Calculated properties

Compound & Space group & Method & Remark & Result \\
\hline
B₂GaTi₂ & Cmmm & r²SCAN & - & interband ε2 (0.5 eV) 38; interband ε2 (0.75 eV) 32; interband ε2 (1 eV) 32; interband ε2 (1.25 eV) 29; interband ε2 (1.5 eV) 22; interband ε2 (2 eV) 18 \\
TeZr₂ & C2/m & HSE & - & calculated band gap 0.0 eV \\
Cs₂Cu₃F₁₂Zr & R3̄m & HSE & - & calculated band gap 4.7 eV \\
DyGePd & Imm2 & r²SCAN & - & formation energy -1.1 eV/atom \\
DyCo4B & P6/mmm & r²SCAN & metallic, and in good metals electrons carry most of the heat & bulk over shear modulus 2.17; longitudinal sound speed 5.43 km/s; transverse sound speed 2.90 km/s; mean sound speed 3.24 km/s; Debye temperature 419 K; minimum lattice thermal conductivity 1.2 W/(m K) \\
GeMg₄Rh₅ & P4/mmm & r²SCAN & - & field gradient Vzz (Ge) -3.99 ×10²¹ V/m²; field gradient's asymmetry (Ge) 0.00; quadrupole coupling size (Ge) 18.9 MHz; highest NQR line (Ge) 3.15 MHz \\
Ac₃K₄O₈Pu & R3̄m & r2SCAN+U & - & magnetic moment 0.3 μB/atom \\
C₁₁H₉ClN₄O₄ & P1̄ & r2SCAN+rVV10 & - & mean Bader charge (C) 0.46 e; mean Bader charge (H) 0.27 e; mean Bader charge (O) -0.88 e; mean Bader charge (N) -0.91 e; mean Bader charge (Cl) -0.23 e \\
H₆Li₃Tc & Pnnm & r²SCAN & - & interband ε2 (3 eV) 4.5; interband ε2 (5 eV) 3.5 \\
Cl₆Cs₃Sn & P2₁/c & r2SCAN+rVV10 & - & formation energy -1.9 eV/atom \\
Ti2Ta4In3C3 & C2/c & r²SCAN & - & mean Bader charge (Ti) 1.45 e; mean Bader charge (Ta) 1.27 e; mean Bader charge (In) -0.61 e; mean Bader charge (C) -2.05 e \\
CoLa₂O₆Sn & C2/m & r2SCAN+U & - & largest spin moment within a sphere 2.60 μB \\
ordered AgAlSe₀.₅S₁.₅ & C2 & r²SCAN & - & band centre from the valence band top (filled shells, S 3p) -3.04 eV \\
Ag₅Sc₆Zn & Immm & r²SCAN & - & wavelength (dip in reflectance) 540 nm; reflectance (dip in reflectance) 34 % \\
BSe₅Y₆ & C2/m & r²SCAN & - & states at the Fermi level 0.38 per eV per atom \\
CoFe₃Zr₂ & R3̄m & r²SCAN & - & magnetisation 0.92 T; spin polarisation at Fermi level -7 % \\
C15H15NO2 & P-1 & r2SCAN+rVV10 & - & energy above hull 159 meV/atom; cohesive energy 5.04 eV/atom; density 1.42 g/cm³ \\
Ba₂Pt & P4₂/mnm & r²SCAN & - & absorption of a small sphere in water (400 to 700 nm) 30 μm²/μm³; absorption of a small sphere in water (700 to 1350 nm) 7.4 μm²/μm³ \\
CrNa₂S₆Ti₂ & C2/m & r²SCAN & - & nearest neighbours (Cr–S) 2.42 Å; nearest neighbours (Ti–S) 2.43 Å; nearest neighbours (Na–S) 2.82 Å \\
Au₂MnZn₅ & I4/mmm & r²SCAN & - & mean Bader basin volume (Mn) 13.0 Å³; mean Bader basin volume (Au) 19.4 Å³; mean Bader basin volume (Zn) 13.5 Å³ \\
Co₇Zn & Fm3̄m & r²SCAN & - & interband ε2 (0.5 eV) 215; interband ε2 (0.75 eV) 63; interband ε2 (1 eV) 44; interband ε2 (1.25 eV) 26; interband ε2 (1.5 eV) 21; interband ε2 (2 eV) 16 \\
AlPd₄Sb & Pnma & r²SCAN & - & resistivity times mean free path along worst axis 30.2 ×10⁻¹⁶ Ω m² \\
CsF₆SiTl & P312 & r²SCAN & - & electrons per atom (filled shells, Cs 5p) 6.0; band centre from the valence band top (filled shells, Cs 5p) -5.52 eV; electrons per atom (filled shells, Tl 6s) 1.9; band centre from the valence band top (filled shells, Tl 6s) -1.57 eV; electrons per atom (filled shells, Tl 6p) 0.3; band centre from the valence band top (filled shells, Tl 6p) -3.20 eV \\
Mg2VWO6 & P1 & r2SCAN+U & - & volume 11 Å³/atom \\
NSc₂ & P6₃mc & r²SCAN & - & Neel temperature 213 K; mean field temperature 287 K; Curie Weiss temperature 238 K; magnon bandwidth 528 meV \\
CaGaSb & Cmcm & r2SCAN+rVV10 & - & colour CIELAB (L*) 73; colour CIELAB (a*) -3; colour CIELAB (b*) -6; colour CIELAB (C*) 7 \\
La₂O₂Pt & I4/mmm & r2SCAN shifted to the HSE06 gap & - & calculated onset above band gap 0.04 eV; onset of direct absorption at 10 per μm 1.57 eV; direct absorption at 589 nm 36 per μm; efficiency of an ideal solar cell 0.5 μm thick by direct absorption 31.5 % \\
AsGeZr & Pnma & r²SCAN & - & states at the Fermi level per eV per atom of its element (Zr 4d) 0.69; states at the Fermi level per eV per atom of its element (Ge 4s) 0.046; states at the Fermi level per eV per atom of its element (Ge 4p) 0.34; states at the Fermi level per eV per atom of its element (As 4s) 0.023; states at the Fermi level per eV per atom of its element (As 4p) 0.30 \\
BiIrTh & F4̄3m & r2SCAN+rVV10 & - & nearest neighbours (Ir–Bi) 2.94 Å; nearest neighbours (Th–Ir) 2.94 Å \\
SmNiGe2 & Cmcm & r²SCAN & - & nearest neighbours (Ni–Ge) 2.31 Å; nearest neighbours (Sm–Ge) 3.14 Å \\
Ti4N & Pm-3m & r²SCAN & - & wavelength (dip in reflectance) 520 nm; reflectance (dip in reflectance) 45 % \\
Ag₃Sc₅ & P6₃/mcm & r²SCAN & - & nearest neighbours (Sc–Sc) 2.80 Å; nearest neighbours (Sc–Ag) 2.92 Å \\